tetragonal SnBaLi₂Te₄ (No. 121); r²SCAN+rVV10; density: 4.85 g/cm³; energy above competing phases: 2 meV/atom; cohesive energy: 3.41 eV/atom
Sc6Ni2Pd (Immm); DFT (r2SCAN); elongation of the equilibrium shape: 1.01; flatness of the equilibrium shape: 1.035; share of the equilibrium shape on its main form of face: 25 %; mean surface energy of the equilibrium shape: 1.38 J/m²; formation energy of a 5 nm particle: -0.218 eV per atom; sphericity of the equilibrium shape: 0.96
orthorhombic Ca₂BN₂F (No. 62); DFT (r2SCAN); net magnetic moment: 0.00 μB/atom
cubic ordered Mg₀.₇₅Zn₀.₂₅Te (No. 215); DFT (r2SCAN); volume: 32.4 Å³/atom